Calculated properties

According to r²SCAN + SOC, scandium nickel palladium antimonide (Sc<sub>2</sub>NiPdSb<sub>2</sub>) in Pm has a Δ<sub>SO</sub> of 0.17 eV, an energy separation of the spin-split valence bands of 0.00 meV, a valence-band spin-splitting coefficient α of 0.08 eV Å, a spin splitting Δ<sub>CB</sub> of 0.00 meV and a k-linear conduction-band spin-splitting coefficient of 0.08 eV Å.

According to r²SCAN+rVV10 shifted to the HSE06 gap, C12H12BBrCdN8 in P4/n has an ordinary refractive index at 589 nm of 1.80 and a refractive index n<sub>c</sub> at 589 nm of 1.75.